Calculated properties

chlorinated α-Al2O3(0001), with 5.1 terminal Cl and 5.1 bridging OH per nm², surface Al atom (bonded to 3 O and Cl, and to O of the adsorbate; 1.8 Å below the adsorbate-free surface's top heavy atom) beside the adsorbed product of the step O-H* + AlMe2(OiPr) → O-AlMe(OiPr)* + CH4, coverage 0.73 per nm²
functional: r²SCAN+rVV10
remark: the product may have lower forms
d_min(Al–O): 1.74 Å
maximum Al–O bond length: 2.01 Å
bond distance R(Al–Cl): 2.27 Å
Al–O bond length to the adsorbate: 1.85 Å